First-principles data

fluorinated wurtzite ZnO(10-10), with 11.9 F per nm², surface Zn atom (bonded to 2 F and 2 O, and to Br of the adsorbate; 2.6 Å below the adsorbate-free surface's top heavy atom) beside reacted HBr (split into Br (on Zn) and H (on O)), coverage 0.75 per nm² by r2SCAN+rVV10 (remark: the surface is metastable, as it has a lower form; other products may be lower) → minimum bond distance r_min(Zn–F) 1.96 Å, longest Zn–F bond length 1.99 Å, minimum bond distance r_min(Zn–O) 1.97 Å, longest Zn–O bond length 2.02 Å, interatomic distance of the Zn-Br bond (substrate to adsorbate) 2.67 Å